First-principles data

ωB97M-V/SMD//B3LYP-D4 run on seventh transition state in the aqueous oxidation of the Si-Sn bond of SiF3-SnH3 (a cluster model of SiGeSn) by HO2⁻, 3 further explicit waters, etchant at 1 mol/L, multistep oxidation; at this point: Sn-O forms, Si-Sn breaks, O-O breaks and 3 H transfers finished: Si–Sn(leaving group) Wiberg bond index = 0.58, net atomic charge of the silicon centre from intrinsic atomic orbitals = 1.74 e, leaving-tin IAO charge = 0.30 e